First-principles data

CH3CH2OH adsorbed on Mo(110) with an Cl precoverage of 8.0 nm⁻², supercell area of 1.12 nm² by rev-vdW-DF2 → shortest bond from adsorbate O to surface Mo 2.20 Å, longest C-H bond length within the adsorbate 1.10 Å, C-C bond length within the adsorbate 1.51 Å, C-O bond length within the adsorbate 1.46 Å, O-H bond length within the adsorbate 1.00 Å